Simulation summary

compound, space group, theory, "calculated direct gap E_g,dir [eV]"
hafnium germanate (HfGeO4), P-4m2, r²SCAN, 1.831